DFT results

PBE predicts that trigonal tellurium in P3$_{1}$21 (+1% biaxial strain in the (0001) plane, other dimensions held) has a lowest zone-center optical phonon frequency (negative if imaginary) of 80.92 cm^-1.

MACE-MPA-0 (machine-learned potential) predicts that a 2D sheet of ordered AlSe$_{0.5}$S$_{0.5}$ (+1% biaxial strain in its plane) has a lowest zone-center optical phonon frequency (negative if imaginary) of 71.03 cm^-1.

MACE-MPA-0 (machine-learned potential) gives SrRuO3 in Pm-3m (on the lattice of SrHfO3) a lowest zone-center optical phonon frequency (negative if imaginary) of -66.65 cm^-1.

PBE gives α-NaAlO2 in R-3m (remark: doubtful) a lowest zone-center optical phonon frequency (negative if imaginary) of 191.2 cm^-1 and a birefringence Δn (n$_{e}$ − n$_{o}$) of -0.067.